Hf$_{2}$TiN$_{3}$ [P$\bar{3}$m1, #164]
functional: GGA-PBE
enthalpy of formation: -1.86 eV/atom

AuInSb [P4/nmm]
functional: LDA
remark: doubtful: it includes the strain energy of another functional's geometry
enthalpy of formation: -0.04 eV/atom

HfNbCN [P3m1, #156]
functional: GGA-PBEsol
enthalpy of formation: -1.16 eV/atom

AgIn$_{3}$ [P$\bar{6}$m2, #187]
functional: PBE+D3(BJ)
remark: doubtful: it includes the strain energy of another functional's geometry
enthalpy of formation: 0.03 eV/atom

LiBeP [P4/nmm]
functional: PET-OMAD-S (machine-learned potential)
enthalpy of formation: -0.60 eV/atom

K$_{4}$HBr$_{3}$ [Pm$\bar{3}$m, #221]
functional: GGA-PBE
enthalpy of formation: -1.54 eV/atom

ScGaPAs [P3m1, #156]
functional: PW91
enthalpy of formation: -0.64 eV/atom

Hf$_{2}$VCN$_{2}$ [P3m1, #156]
functional: GGA-PBEsol
enthalpy of formation: -1.37 eV/atom

Ti$_{2}$AlC MAX phase
functional: GGA-PBEsol
enthalpy of formation: -0.77 eV/atom

Ga2AlP2As [P3m1]
functional: MACE-MPA-0 (machine-learned potential)
enthalpy of formation: -0.45 eV/atom

ZnCu [Pmma, #51]
functional: GGA-PBEsol
enthalpy of formation: -0.10 eV/atom
experiment: ZnCu (β′, Pm-3m): formation enthalpy -23.45 kJ/mol (298 K)

Sc$_{2}$InYN$_{4}$ [Cmmm, #65]
functional: GGA-PBEsol
enthalpy of formation: -1.42 eV/atom

Cu$_{2}$Sb (dicopper antimonide) [P4/nmm, #129]
functional: PET-OMAD-S (machine-learned potential)
enthalpy of formation: 0.01 eV/atom
experiment: formation enthalpy -11.7 kJ/mol (298 K)

D022 NbPd3 [I4/mmm]
functional: r²SCAN
enthalpy of formation: -0.45 eV/atom

GaAlAs2 [R-3m]
functional: GGA-PBEsol
enthalpy of formation: -0.13 eV/atom

HfMoN$_{2}$ [P$\bar{6}$m2, #187]
functional: GGA-PBEsol
enthalpy of formation: -0.99 eV/atom

ZrCoAs [F$\bar{4}$3m, #216]
functional: AM05
enthalpy of formation: -0.90 eV/atom

ordered Sc$_{0.5}$In$_{0.5}$N [P$\bar{4}$m2, #115]
functional: PET-OMAD-S (machine-learned potential)
enthalpy of formation: -0.86 eV/atom

AuCuIn [F$\bar{4}$3m, #216]
functional: GGA-PBEsol
enthalpy of formation: 0.02 eV/atom

In$_{2}$AlAsSb$_{2}$ [I$\bar{4}$m2, #119]
functional: r²SCAN
enthalpy of formation: -0.28 eV/atom

ordered Na$_{1.75}$Li$_{0.25}$Se [P$\bar{4}$3m, #215]
functional: LDA
enthalpy of formation: -1.15 eV/atom

LaIrSi3 [I4mm]
functional: GGA-PBE
enthalpy of formation: -0.84 eV/atom

L12 NbRh$_{3}$
functional: GGA-PBE
enthalpy of formation: -0.53 eV/atom

TiTaVC$_{2}$ [R3m, #160]
functional: GGA-PBEsol
enthalpy of formation: -0.66 eV/atom